Compound, Space group, Functional, Remark, Result
Ba3SrO4, No. 65, MACE-MPA-0 (machine-learned potential), -, shear modulus (Hill average) 38.47 GPa; Young's modulus (Hill average) 97.05 GPa; Poisson's ratio (Hill average) 0.261; longitudinal speed of sound in a polycrystal 4.598 km/s; transverse speed of sound in a polycrystal 2.613 km/s; elastic Debye temperature 314.7 K
Pb8Se3S5, No. 10, PET-MAD-S 1.6 (machine-learned potential), -, shear modulus (Hill average) 22.96 GPa; Young's modulus (Hill average) 60.16 GPa; highest zone-centre vibration of the computed cell 202.8 cm⁻¹; Poisson's ratio (Hill average) 0.310; longitudinal speed of sound in a polycrystal 3.298 km/s; transverse speed of sound in a polycrystal 1.730 km/s
Lu2TaNbO8, No. 5, SevenNet-l3i5 (machine-learned potential), -, shear modulus (Hill average) 64.94 GPa; Young's modulus (Hill average) 170.7 GPa; highest zone-centre vibration of the computed cell 789.8 cm⁻¹; energy of mixing from LuTaO4 and LuNbO4 in the C2/c structure 0.578 meV/atom; Poisson's ratio (Hill average) 0.314; longitudinal speed of sound in a polycrystal 5.272 km/s
PdPt5Cu4, P2/m, PET-OMat-S (machine-learned potential), -, shear modulus (Hill average) 66.09 GPa; Young's modulus (Hill average) 177.9 GPa; highest zone-centre vibration of the computed cell 246.2 cm⁻¹; energy of mixing from Pt3Cu2 and Pd3Cu2 in the R-3m structure -20.36 meV/atom; Poisson's ratio (Hill average) 0.346; longitudinal speed of sound in a polycrystal 4.246 km/s
VRh8, I4/mmm, PET-OMAD-S (machine-learned potential), -, shear modulus (Hill average) 165.4 GPa; Young's modulus (Hill average) 412.8 GPa; elastic constant C11 511.7 GPa; elastic constant C12 112.3 GPa; elastic constant C13 193.9 GPa; elastic constant C33 431.1 GPa
TaTi2Ni3Al18, No. 5, EAM (force field), -, shear modulus (Hill average) 32.31 GPa; Young's modulus (Hill average) 85.07 GPa; highest zone-centre vibration of the computed cell 304.5 cm⁻¹; energy of mixing from TiNiAl6 and TaNiAl6 in the C2 structure -0.575 meV/atom; Poisson's ratio (Hill average) 0.317; longitudinal speed of sound in a polycrystal 5.456 km/s
Nb2CrRuN2, P4mm, MACE-MPA-0 (machine-learned potential), -, shear modulus (Hill average) 86.00 GPa; Young's modulus (Hill average) 230.4 GPa; elastic constant C11 351.0 GPa; elastic constant C12 237.7 GPa; elastic constant C13 152.8 GPa; elastic constant C33 371.1 GPa
ZrSeHI, No. 160, PET-MAD-S 1.6+D3(BJ) (machine-learned potential), -, shear modulus (Hill average) 26.18 GPa; Young's modulus (Hill average) 63.97 GPa; elastic constant C11 140.4 GPa; elastic constant C12 30.05 GPa; elastic constant C13 6.44 GPa; elastic constant C33 42.59 GPa
Pt5Se3S, No. 1, PET-MAD-S 1.6 (machine-learned potential), -, shear modulus (Hill average) 52.32 GPa; Young's modulus (Hill average) 139.4 GPa; highest zone-centre vibration of the computed cell 329.7 cm⁻¹; energy of mixing from Pt5Se4 and Pt5S4 in the P21/c structure 3.116 meV/atom; Poisson's ratio (Hill average) 0.332; longitudinal speed of sound in a polycrystal 4.082 km/s
Zr4Rh4Sb3As, No. 215, PET-MAD-S 1.6 (machine-learned potential), -, shear modulus (Hill average) 60.89 GPa; Young's modulus (Hill average) 159.0 GPa; highest zone-centre vibration of the computed cell 228.4 cm⁻¹; energy of mixing from ZrRhSb and ZrRhAs in the F-43m structure 9.707 meV/atom; Poisson's ratio (Hill average) 0.306; longitudinal speed of sound in a polycrystal 5.123 km/s
Y3PtGa3Sn2, No. 189, MACE-MPA-0 (machine-learned potential), -, shear modulus (Hill average) 26.78 GPa; Young's modulus (Hill average) 71.16 GPa; elastic constant C11 87.26 GPa; elastic constant C12 57.70 GPa; elastic constant C13 51.60 GPa; elastic constant C33 133.7 GPa
Y2PtIn, No. 123, PET-OMat-S (machine-learned potential), -, shear modulus (Hill average) 43.86 GPa; Young's modulus (Hill average) 111.0 GPa; elastic constant C11 150.0 GPa; elastic constant C12 70.99 GPa; elastic constant C13 30.25 GPa; elastic constant C33 149.8 GPa
TiCoNi2Al2, No. 65, PET-OMat-S (machine-learned potential), -, shear modulus (Hill average) 60.00 GPa; Young's modulus (Hill average) 159.5 GPa; Poisson's ratio (Hill average) 0.329; longitudinal speed of sound in a polycrystal 6.174 km/s; transverse speed of sound in a polycrystal 3.116 km/s; elastic Debye temperature 448.7 K
RuNi2Pt2Pd, No. 119, r2SCAN, doubtful, shear modulus (Hill average) 90.57 GPa; Young's modulus (Hill average) 240.2 GPa; highest zone-centre vibration of the computed cell 236.5 cm⁻¹; Poisson's ratio (Hill average) 0.326; longitudinal speed of sound in a polycrystal 4.889 km/s; transverse speed of sound in a polycrystal 2.483 km/s
YSc3In4N8, No. 160, PBEsol, -, shear modulus (Hill average) 118.6 GPa; Young's modulus (Hill average) 294.4 GPa; elastic constant C11 362.9 GPa; elastic constant C12 109.4 GPa
Ba2HfZr2O8, No. 12, PBEsol, -, shear modulus (Hill average) 41.46 GPa; Young's modulus (Hill average) 110.5 GPa; energy of mixing from Ba2Hf3O8 and Ba2Zr3O8 in the C2/m structure -3.662 meV/atom; Poisson's ratio (Hill average) 0.333; longitudinal speed of sound in a polycrystal 5.246 km/s; transverse speed of sound in a polycrystal 2.623 km/s